Crystal  Space group  Case  Functional  Result  measured
Na$_4$AgAsSe  Imma  -  r2SCAN  formation energy -0.76 eV/atom  -
Ga$_8$Al$_7$PbAs$_{15}$S  Cm  -  HSE06  magnetic moment per atom 0.00 Bohr magnetons per atom  -
KAg$_{11}$Hg$_6$Ge$_6$S$_{24}$  P1  NSP calculation  r2SCANh  D$_{calc}$ 5.38 g/cc  -
Heusler Rh$_2$MnSi  -  -  r2SCAN  D$_{calc}$ 9.12 g/cc; energy relative to competing phases -16 meV/atom; cohesive energy 5.44 eV/atom; total density of states (TDOS) at E$_F$ 0.27 per eV per atom  -
TaVO$_4$  I4$_1$md  -  r2SCAN+rVV10  calculated VBM–CBM gap 0.44 eV  -
CrVO$_4$  Imma  -  r2SCAN+U  magnetic moment per atom 0.00 Bohr magnetons per atom  -
Li$_3$Mg$_5$Ti$_{14}$Si$_2$O$_{32}$  P1  -  r2SCAN+U, from the elastic constants  polycrystalline longitudinal sound velocity 7.94 km s⁻¹; S-wave velocity V$_S$ of the polycrystalline aggregate 4.24 km s⁻¹; Debye temperature θ$_D$ calculated from elastic constants 636 K  -
TaNb$_2$Sn  P4/nmm  -  r2SCAN+rVV10  bulk elastic modulus 160 GPa  -
sudburyite (PdSb)  P6$_3$/mmc  -  r2SCAN+rVV10  magnetic moment per atom 0.00 Bohr magnetons per atom  -
Al$_{32}$SbN$_{31}$  P-43m  -  r2SCAN  cell volume per atom 10.8 A^3/atom  -
InGaO$_3$  Pnma  -  HSE06  calculated minimum direct energy gap 3.49 eV; calculated energy gap including spin-orbit interaction 3.44 eV  InGaO3 (β-Ga2O3 type, C2/m): band gap 3.3 eV (approximate)
CaSb$_2$Te$_4$  R-3m  -  r2SCAN+rVV10  magnetic moment per atom 0.00 Bohr magnetons per atom  -
Sr$_3$Al$_2$O$_5$Te  P4/mmm  H$_{\mathrm{i}}$ defect  r2SCAN, against HSE06's band edges  donor ionization energy 1.31 eV; acceptor energy level E$_A$ measured from the top of the valence band 0.19 eV; ionization energy of the deepest defect level, measured from the nearer band edge 0.19 eV; ΔE$_{form}$(H_i, q = +1) at the VBM 1.38 eV  -
VSiO$_3$ (0001)  R-3  -  r2SCAN+U  γ$_{surf}$ 1.35 J/m2  -
PtGe$_{15}$O$_{32}$  C2  -  r2SCANh  calculated VBM–CBM gap 3.42 eV  -
SnGeP$_4$N$_8$  Pc  -  r2SCAN+rVV10  G-modulus 76 GPa; Young's modulus (Y) 183 GPa  -
SiB3O6  Pa-3  -  r2SCAN  formation energy -2.53 eV/atom  -
LuCo$_2$B$_2$ (103)  I4/mmm  NSP calculation  r2SCAN  WF 4.01 eV  -
Ta$_3$AgAl$_2$C  Fd-3m  -  r2SCAN  cell volume per atom 14.8 A^3/atom  -
SrCaHg$_2$O$_4$  R-3m  -  r2SCAN  D$_{calc}$ 6.58 g/cc; cohesive energy 3.89 eV/atom  -
Mg$_3$CdO$_4$ (100)  I4/mmm  -  r2SCAN  ionization potential (IP) 4.22 eV  -
CaC6  R-3m  -  r2SCAN+rVV10  formation energy -0.07 eV/atom  -
Cs$_2$PdSi$_5$S$_{12}$  I4/mcm  P$_{\mathrm{S}}$ defect  r2SCAN, against HSE06's band edges  acceptor energy level E$_A$ measured from the top of the valence band 1.39 eV; ionization energy of the deepest defect level, measured from the nearer band edge 1.39 eV  -
ScHf$_6$Zr$_3$N$_{12}$  P2/m  -  LDA  G-modulus 144 GPa; Young's modulus (Y) 359 GPa  -